First-principles data

[LDA on r²SCAN geometries] orthorhombic TiSi2 in Fddd, #70, glide on (001) with slip vector 1/2[1-10], between atomic planes 2.13 Å apart, axes b < a < c (remark: not checked against measurements): unstable stacking-fault energy, relaxed only along the normal = 1491 mJ/m²
[PBEsol on r²SCAN geometries] C in Fd-3m, slip by 1/6[11-2] on (111), in the glide set, with 2×10²⁰ free holes per cm³ (remark: not checked against measurements): unstable stacking-fault energy, relaxed only along the normal = 5449 mJ/m², generalised stacking fault energy at complete slip, with relaxation restricted to the normal direction = 248 mJ/m²
[LDA on r²SCAN geometries] tetragonal CuAu in P4/mmm, #123, glide on (111) with slip vector 1/6[11-2] (remark: not checked against measurements; the energy rises all the way to the end): unstable stacking-fault energy, relaxed only along the normal = 237 mJ/m²
[HSE06 on r²SCAN geometries] monoclinic Ga2O3 in C2/m, #12, slip along [010] on the (100) plane, between atomic planes 1.82 Å apart, axes b < c < a (remark: not checked against measurements): unstable stacking-fault energy, relaxed only along the normal = 1331 mJ/m²